Simulation summary

[r²SCAN] non-crystalline Ga-Zn oxide of metal composition Ga:Zn = 5:1, Ga atom (bonded to 4 O; 3.37 Å from the defect) at interstitial H (charge -1; as H on metal; nearest metals Ga at 1.7 Å, Ga at 1.9 Å, Ga at 2.7 Å, Ga at 3.3 Å and Ga at 3.4 Å) (remark: not checked against measurements; a learned potential made the glass; usually not the lowest form at this charge; without the cell's charged background, about 0.2 eV higher per unit of positive charge; with the core hole its sign may differ): Ga 1s binding energy shift without final-state effects, relative to the Ga average in the defect-free film = 0.11 eV, initial-state chemical shift of the Ga 1s XPS binding energy from the same atom's defect-free value = -0.10 eV
[dielectric-dependent range-separated hybrid r²SCAN] Mo-site Fe paired with a neighbouring Te vacancy in free-standing ML 2H-MoTe2 (remark: such values missed their lab check): (+/0) thermodynamic transition level above the valence band edge = 0.44 eV, (+/0) thermodynamic transition level below the conduction band edge = 1.47 eV, (+1/0) charge transition level relative to the vacuum level = -4.96 eV, (0/−) thermodynamic transition level above the valence band edge = 1.09 eV, (0/−) thermodynamic transition level below the conduction band edge = 0.81 eV, (0/-1) charge transition level relative to the vacuum level = -4.31 eV
[r²SCAN] F-43m phase of InAs with Ca-for-In substitution at 6.25% of the In positions (doping level 1.1×10²¹ cm⁻³), periodic dopant array, charge state q = 0, cell fixed to the undoped r2SCAN+rVV10 lattice, no SOC (remark: the same calculation in HSE06 missed its lab check): theoretical host band gap change from the same number of free holes alone (jellium countercharge, no dopant atoms) = 0.021 eV, optical bandgap increase of the undoped host with as many holes in a homogeneous neutralizing background = 0.573 eV, optical effective mass of the undoped host with the same number of holes in a jellium background = 0.504 m_0, unscreened intraband plasma energy ħω_p of the undoped host cell charged with an equal number of holes in jellium = 1.74 eV
[binary-encounter-Bethe (BEB) theory on G0W0 levels//ωB97X-D3(BJ)] gaseous PCl, name: phosphorus monochloride (remark: not checked against measurements): electron energy at the ionization cross section maximum = 62 eV
[r²SCAN] Fe_Ga with added H near the a-HfO2/a-InGaZnO4 interface, d_int = 2.9 Å (in a-InGaZnO4, from interface #1) (remark: one site in one model; one charge is only metastable; the glass itself may hold the carrier; not checked against measurements): Fermi level above the amorphous InGaZnO4 VBM at which charge states +1 and 0 have equal formation energy = 2.11 eV
[r²SCAN] amorphous In-Ga-Zn oxide (In:Ga:Zn = 4:1:1), O atom (bonded to 2 In and 2 Ga; 2.62 Å from the defect) at interstitial H (charge -1; as H on metal; nearest metals Zn at 1.6 Å, In at 1.9 Å, Ga at 2.8 Å, In at 2.9 Å and Ga at 3.0 Å) (remark: such values missed their lab check; a learned potential made the glass; usually not the lowest form at this charge; includes a lasting rearrangement of the glass; the sign means little, as η is near 1): ¹⁷O quadrupole coupling constant (C_Q) = -3.72 MHz, EFG asymmetry parameter η = 0.91
[PBE0-D3(BJ)//ωB97X-D3(BJ)] reactant adduct in the vapor-phase protolysis step Ti(NH2)3F + NH3 → Ti(NH2)4 + HF, calculated as a singlet (remark: not checked against measurements): ΔH(298 K) relative to separated reactants = -33.6 kJ/mol
[a mean-field microkinetic model on optB88-vdW//rev-vdW-DF2 (worse than guessing on published processes)] thermal ALD of TiSi2 on Si/Ti-terminated C54-TiSi2(131) (axes a < b < c) from Ti(N(CH3)2)4, then SiCl4, then H2, doses: 10 Pa for 2 s then 100 Pa for 10 s then 100 Pa for 10 s, with 5 s purges (remark: this model missed its lab check; the model has no sink for the precursor's carbon, so any that stays limits growth; saturation is unsure, as dense layers rebuild the surface; self-limited growth, off the film's composition, with solid TiN favoured): net per-cycle Si growth at 400 °C = 0.00 atoms/nm², net per-cycle Ti growth at 400 °C = 1.2 atoms/nm²
[PBEsol on HSE06 geometries] monoclinic HfO2 (P2_1/c), complex formed by an O-site vacancy and a Ca substitutional on Hf (V_O–Ca_Hf), charge -1, spin 1/2, on the O site with 3 Hf at a mean 2.08 Å, about C1 symmetry, nucleus: O with 3 Hf at 2.06 to 2.11 Å, 2.11 Å from the atom with the most spin (remark: the sign means little, as η is near 1): CQ(¹⁷O) = -1.13 MHz
[LAK on r²SCAN geometries] amorphous InGaZnO4 generated with a cooling rate of 3 K/ps, O atom (bonded to 3 In and 1 Zn; 3.86 Å from the defect) at interstitial H (charge +1; as a hydroxyl; nearest metals Ga at 2.4 Å, Zn at 2.5 Å, In at 2.6 Å, In at 3.1 Å and Zn at 3.1 Å) (remark: such values missed their lab check; a learned potential made the glass): ¹⁷O quadrupole coupling constant (C_Q) = 1.52 MHz
[rev-vdW-DF2] step CH3CH(CH3)OH* → CH3C(CH3)OH* + H* on DMPD-precovered Ru(0001) (1.3 DMPD/nm²), 1.59 nm² cell, dmpd: 2,4-dimethylpentadienyl: C-H separation at the saddle point for the dissociating bond = 1.48 angstrom, TS imaginary mode frequency with a frozen slab (absolute value) = 831 cm^-1, Q_ads^TS (Bader, net) = -0.14 e, change in forward activation energy on including zero-point energy = -0.17 eV
[HSE] V_O + N near the interface of a-Al2O3 on a-InGaZnO4, d_int = 0.4 Å (in a-Al2O3, from interface #2) (remark: one site in one model; includes a wider rearrangement of the stack; an unsure charge correction; this method missed its lab check): Fermi level above the amorphous InGaZnO4 VBM at which charge states +5 and +4 have equal formation energy = 1.21 eV
[GGA-PBEsol] bare rhodium (111) substrate, band of the C-H stretch of CH bonded to two C and Rh (the lower in wavenumber of 2 such; one mode per cell) at the reacting site after the step RuCp2 → Ru(C5H5)* + C5H5*, cell area 1.0 nm² (remark: such values missed their lab check in r2SCAN+rVV10; the product may have lower forms): ω_harm = 3042 cm^-1
[rev-vdW-DF2] Co(iPr-dad)2 adsorbed on Si-terminated CoSi2(111) precovered with 4.0 CH3 per nm², 1.49 nm² cell, iPr-dad: 1,4-diisopropyl-1,4-diazabutadiene: largest C-C bond length inside the adsorbate = 1.53 angstrom, longest Co–N bond in the adsorbed species = 1.88 angstrom, longest C–N bond in the adsorbed species = 1.48 angstrom
[r²SCAN] amorphous mixed oxide of indium, gallium and zinc in the atomic proportions 2:1:3, O atom (bonded to 1 In, 1 Ga and 2 Zn; 3.02 Å from the defect) at interstitial H (charge -1; as H on metal; nearest metals Zn at 1.7 Å, Zn at 1.9 Å, Zn at 2.5 Å, Zn at 2.8 Å and Zn at 3.1 Å) (remark: such values missed their lab check; a learned potential made the glass; usually not the lowest form at this charge; includes a lasting rearrangement of the glass): ¹⁷O quadrupole coupling constant (C_Q) = -2.02 MHz, EFG asymmetry parameter η = 0.82
[GGA-PBEsol] Cu (Fm-3m), atomic phosphorus adsorbed on the (100) surface, (9 -1 1) vicinal without reconstruction, 11.4 Å wide terraces separated by steps running along [011], step-bound P with bonds to 2 edge Cu and 2 terrace Cu, P–P spacing 7.6 Å along the step: vertical distance above the unrelaxed step edge = 1.26 angstrom, lateral position relative to the bulk-terminated step edge (lower-terrace side positive) = -1.24 angstrom, minimum P-Cu distance = 2.22 angstrom
[PBE0-D3(BJ)//ωB97X-D3(BJ)] gas-phase oxidative addition of CH3CH2I to Ir(Me-amd)(CO)2, giving Ir(Me-amd)(C2H5)I(CO)2, Me-amd: N,N'-dimethylacetamidinate (remark: the same calculation in ωB97M-V missed its lab check on transition metals' reaction enthalpies; the path may end in a higher isomer of the product): 298 K reaction enthalpy = -100.6 kJ/mol
[r²SCAN (VASP)] GaAs (F-43m), Mn_Ga at the (111) CTB, rotational twin, charge state -1: m_Mn at the fault-plane nearest site = 4.22 μB, magnetic moment of Mn far from the fault = 4.22 μB
[PBEsol on r²SCAN geometries] Si(100)-(2×1) surface with all dimers doubly occupied by H (one per dimer atom), one impact of a neutral 50 eV Ar atom, incident at 55° from the normal, on a line that passes 1.07 Å from H 1.4 Å above the top and 1.85 Å from Si at the top, slab at 0 K (remark: not checked against measurements; a longer run might end differently; one trajectory, not a mean): lasting change in total energy on going from the undisturbed target and free incident particle to the relaxed target plus any departed particles at rest = 9.61 eV
[G0W0@ωB97X-D3(BJ)//ωB97X-D3(BJ)] gaseous Zn(OH)(acac), name: (acetylacetonato)(hydroxo)zinc (remark: not checked against measurements): BE of occupied level 14 (levels counted from the highest, degeneracies grouped) = 15.9 eV, BE of occupied level 15 (levels counted from the highest, degeneracies grouped) = 16.5 eV, BE of occupied level 16 (levels counted from the highest, degeneracies grouped) = 16.7 eV, BE of occupied level 17 (levels counted from the highest, degeneracies grouped) = 16.9 eV, BE of occupied level 18 (levels counted from the highest, degeneracies grouped) = 17.2 eV, BE of occupied level 19 (levels counted from the highest, degeneracies grouped) = 17.8 eV
[ωB97M-V/SMD//B3LYP-D4 with 12 explicit outer waters] reaction [Ba(H2O)9]²⁺ + H3SiO4⁻ ⇌ [Ba(H3SiO4)(H2O)8]⁺ + H2O in aqueous solution, ligand, in any protonation state: silicate (remark: this method missed its lab check; the method's mean absolute error on like measurements is 2.5 log units): log₁₀ K_bind (25 °C) = -5.3, standard Gibbs free energy of reaction at 25 °C = 30.4 kJ/mol
[PBEsol on r²SCAN geometries] orthorhombic TiSi (titanium monosilicide) (Pnma, no. 62), substitutional potassium on the titanium site, element-rich limits at μi = μi(pure element) or where a vacancy formation energy reaches zero, other compounds neglected (remark: not checked against measurements): solution energy of K under Ti-rich conditions, relative to bulk K = 6.00 eV, solution energy of K under Si-rich conditions, relative to bulk K = 4.29 eV
[RPBE on rescaled rev-vdW-DF2 geometries] F-adlayer-covered stepped Ir(211), 9.6 fluorine atoms per square nanometer (remark: the same calculation in rev-vdW-DF2 missed its lab check on pure metals): average binding energy per F with μ_F = E(HF, g) − ½ E(H2, g), negative if exothermic = 0.31 eV
[B3LYP-D4/C-PCM] SiH(SiH3)F-H with aqueous solvation, before reaction begins at the bond denoted by the dash: length of the Si–H bond to the leaving group = 1.483 angstrom